In experiments on La2O2S (P-3m1), a = 4.04 Å (hexagonal) and the density is 5730 kg/m³, or 5.73 g/cm³. With r2SCAN, we obtain for hexagonal La2O2S in P-3m1, No. 164 a lattice constant a of 4.054 Å, a lattice constant c of 6.955 Å, a density of 5.734 g/cm³, a mean distance to the nearest neighbour of 2.541 Å, a shortest distance from La to its first shell of neighbours of 2.415 Å and a longest distance from La to its first shell of neighbours of 2.426 Å. Calculations on orthorhombic HfTiCr4 in Pmma, No. 51 (-4.5% uniaxial strain parallel to [100]) with r2SCAN yield a lattice constant a of 4.692 Å, a lattice constant b of 4.964 Å, a lattice constant c of 7.084 Å, a density of 8.744 g/cm³, a mean distance to the nearest neighbour of 2.527 Å and a shortest distance from Hf to its first shell of neighbours of 2.809 Å. Calculations on orthorhombic LaRhSi2 in Cmcm, No. 63 with r2SCAN yield a lattice constant a of 4.334 Å, a lattice constant b of 16.96 Å, a lattice constant c of 4.202 Å, a density of 6.408 g/cm³ and a mean distance to the nearest neighbour of 2.599 Å. With r2SCAN, we obtain for Ca2Cd3Cu2 in C2/m (-0.8% biaxial strain in the (001) plane) a lattice constant a of 10.17 Å, a lattice constant b of 4.324 Å, a lattice constant c of 7.523 Å, a density of 5.991 g/cm³, a mean distance to the nearest neighbour of 2.771 Å and a shortest distance from Cd to its first shell of neighbours of 2.679 Å. Calculations on trigonal LaTiNi2Ge2 in P-3m1, No. 164 (biaxially strained by +2% in the (0001) plane) with r2SCAN yield a lattice constant a of 4.191 Å, a lattice constant c of 7.004 Å, a density of 7.005 g/cm³, a mean distance to the nearest neighbour of 2.602 Å, a shortest distance from Ge to its first shell of neighbours of 2.445 Å and a longest distance from Ge to its first shell of neighbours of 2.812 Å. Calculations on Eu6Ag16C in Im-3m with PBE+U yield a lattice constant a of 10.12 Å. When unstrained RhSn2 (CoGe2 type) is measured, the density is 9.39 g/cm³ (low-temperature form). When unstrained RhSn2 (CuAl2 type (C16), I4/mcm) is measured, a = 6.398, c = 5.643 Å (high-temperature modification, X-ray diffraction). Calculations on tetragonal RhSn2 in I4/mcm, No. 140 (biaxially strained by -1% in the (001) plane) with r2SCAN yield a lattice constant a of 6.372 Å, a lattice constant c of 5.778 Å, a density of 9.636 g/cm³, a mean distance to the nearest neighbour of 2.790 Å, a shortest distance from Rh to its first shell of neighbours of 2.790 Å and a longest distance from Rh to its first shell of neighbours of 2.889 Å. With r2SCAN, we obtain for orthorhombic Fe4Co2PtNi3 in Amm2, No. 38 (12 GPa) a lattice constant a of 3.486 Å, a lattice constant b of 3.588 Å, a lattice constant c of 17.69 Å, a density of 10.69 g/cm³, a mean distance to the nearest neighbour of 2.457 Å and a shortest distance from Ni to its first shell of neighbours of 2.424 Å.